Simulation summary

hybrid DFT (HSE06) predicts that Zn2MgS2Te in P3m1, No. 156 has a computed band gap of 1.51 eV.